First-principles data

Task: estimate the HSE06 result for interstitial H in amorphous In-Ga oxide (In:Ga = 1:5) (Fermi level at the conduction band minimum, against ½H2) (remark: a learned potential made the glass; the activation energy is too high, to judge by measurements).
Answer: inter-sample standard deviation of the lowest formation energy plus the long-range migration barrier, charge state +1 0.12 eV

Task: estimate the r²SCAN result for H_i defect in amorphous In-Sn-Zn oxide, cation ratio In:Sn:Zn = 1:1:1 (electron chemical potential at the CBM, ½H2 as the reservoir) (remark: a learned potential made the glass; the activation energy is too high, to judge by measurements on In-Ga-Zn oxides).
Answer: inter-sample standard deviation of the lowest formation energy plus the long-range migration barrier, charge state +1 0.11 eV

Task: estimate the HSE06 result for H_i in a-Sn-Zn-O (Sn:Zn = 1:1) (electron chemical potential at the CBM, ½H2 as the reservoir) (remark: a learned potential made the glass; the activation energy is too high, to judge by measurements on In-Ga-Zn oxides).
Answer: inter-sample standard deviation of the lowest formation energy plus the long-range migration barrier, charge state +1 0.08 eV